When interstitial C at the NiAl(110)/N-terminated wurtzite AlN(000-1) coincidence interface (1 solute per 0.93 nm², 8:11 surface unit cell match, twist angle 12.4°, AlN strain 3.7% and -2.7%) is calculated with DFT (r2SCAN) (remark: this method missed its lab check; an idealized interface, with no sites tried inside the AlN; the conductor would break within itself first; includes a transfer of charge that parted faces wouldn't have), the Rice-Wang change in the work of separation per solute atom (negative if embrittling) (solute on the AlN fracture surface) is -2.73 eV and the change in the work of separation per area (solute on the AlN fracture surface) is -0.47 J/m².
When a C atom (in a molecule with no bond to the surface; bonded to 3 H and N; one of 4 alike) of intact adsorbed tetramethylethylenediamine on hydroxylated α-cristobalite SiO2(101) (single silanols, 4.9 OH/nm²) (surface coverage 0.61 nm⁻²) is calculated with r2SCAN on r2SCAN+rVV10 geometries, the Bader charge of C (ground state) is 0.31 e, the Bader charge of C (with the core hole, counting its charge) is -0.76 e, the adsorbate's gain of Bader electrons with the core hole (which overstates the charge transfer) is 0.06 and the range of the initial-state C 1s shifts over the like atoms (highest less lowest) is 0.24 eV.
We ran r2SCAN+rVV10 with HSE06 band edges on a rhodium substitutional on zinc in MgZnSe2 in P-4m2 (ordered alloy, chemical potentials referenced to the elemental phases) (remark: not checked against measurements) and found that its formation energy with Fermi level in mid gap is 2.62 eV and its most stable charge with Fermi level in mid gap is 0.00 e.
We ran DD-r2SCAN on an iron substitutional on titanium in anatase (TiO2) (μ_tot(q = -1) = 5 μB, μ_tot(q = -2) = 4 μB) (remark: from an extrapolated curve; such values missed their lab check) and found that its relaxation energy (charge -2, from the geometry of charge -1) is 0.50 eV and its Huang Rhys factor (charge -2, from the geometry of charge -1) is 7.0.
When Si–N bond rupture upon HF attack on the silicon nitride model compound Si(OH)3-NHSi(NH2)3 in aqueous media (1 M etchant, 3 more waters treated explicitly, associative channel) is calculated with ωB97M-V/SMD//B3LYP-D4 (remark: this method missed its lab check), the Gibbs energy of the reactant complex relative to the separated reactants (25 °C) is -14.8 kJ/mol, the Gibbs energy of the first transition state relative to the separated reactants (Si-F forms, 25 °C) is 30.3 kJ/mol, the Gibbs energy of the intermediate relative to the separated reactants (adduct, 25 °C) is -14.6 kJ/mol, the Gibbs energy of the second transition state relative to the separated reactants (Si-N breaks, 25 °C) is -10.0 kJ/mol and the Gibbs energy of the product complex relative to the separated reactants (25 °C) is -32.5 kJ/mol.
We ran DD-r2SCAN on interstitial oxygen neighboring a gallium substitutional on aluminum in sapphire (Al2O3) (lowest-energy structure taken separately for each charge) (remark: not checked against measurements) and found that its lowest principal value of the elastic dipole (positive if it expands the crystal) (charge -2, Fermi level at the valence band top) is 6.1 eV, its middle principal value of the elastic dipole (positive if it expands the crystal) (charge -2, Fermi level at the valence band top) is 31.5 eV and its highest principal value of the elastic dipole (positive if it expands the crystal) (charge -2, Fermi level at the valence band top) is 33.8 eV.
When a vanadium substitutional on silicon neighboring an aluminum substitutional on silicon in 4H-SiC (lowest-energy structure taken separately for each charge) is calculated with hybrid DFT (HSE06) (remark: the pair may not be bound; not checked against measurements), the transition level above the valence band top at a hydrostatic volume change of -1.5% (-1/-2) is 2.642 eV, the transition level above the valence band top at a hydrostatic volume change of +1.5% (-1/-2) is 2.521 eV, the transition level above the valence band top at -2% biaxial strain in the (001) plane (-1/-2) is 2.658 eV, the transition level above the valence band top at +2% biaxial strain in the (001) plane (-1/-2) is 2.333 eV, the transition level above the valence band top at -1% strain under uniaxial stress along [100] in the most favourable orientation (-1/-2) is 2.553 eV and the transition level above the valence band top at +1% strain under uniaxial stress along [100] in the most favourable orientation (-1/-2) is 2.518 eV.
We ran rev-vdW-DF2 on r2SCAN+rVV10 geometries on one Ar atom in non-crystalline SnO2 (remark: not checked against measurements; a learned potential made the glass) and found that its solution energy at the lowest site (from the free gas, negative if bound, median over 5 cells) is 2.17 eV.